First-principles data

1. Rb4U3O10 in Cmmm: r2SCAN+U energy separation to the next valence band of the same spin 0.00 eV, energy separation between the spin-up and spin-down valence-band maxima 0.47 eV
2. Gd<sub>6</sub>PoO<sub>12</sub> in R-3: r2SCAN energy separation to the next valence band of the same spin 0.02 eV
3. Na<sub>3</sub>Ag<sub>2</sub>SbO<sub>6</sub> in C2/m: r2SCAN energy separation to the next valence band of the same spin 0.00 eV
4. SrV3O7 in Pnma: r2SCAN+U energy separation to the next valence band of the same spin 0.00 eV
5. Ca<sub>6</sub>Ni<sub>5</sub>O<sub>15</sub> in P2<sub>1</sub>: r2SCAN+U energy separation to the next valence band of the same spin 0.01 eV
6. Li<sub>2</sub>UGeSe<sub>4</sub> in P2/m: r2SCAN energy separation to the next valence band of the same spin 0.32 eV
7. Ba<sub>4</sub>Mn<sub>3</sub>PuO<sub>12</sub> in C2/m: r2SCAN+U energy separation to the next valence band of the same spin 0.02 eV
8. CuFe<sub>2</sub>InSe<sub>4</sub> in I-42m: r2SCAN energy separation to the next valence band of the same spin 0.68 eV
9. FeSn<sub>2</sub>Te<sub>2</sub>F<sub>2</sub> in P-4m2: r2SCAN energy separation to the next valence band of the same spin 0.68 eV
10. Ba<sub>3</sub>In<sub>2</sub>NpO<sub>9</sub> in P-3m1: r2SCAN energy separation to the next valence band of the same spin 0.00 eV
11. LiAc<sub>2</sub>TcO<sub>6</sub> in P2<sub>1</sub>/c: r2SCAN energy separation to the next valence band of the same spin 0.00 eV
12. Cs<sub>2</sub>Li<sub>3</sub>FeO<sub>4</sub> in Ibam: r2SCAN+U energy separation to the next valence band of the same spin 0.00 eV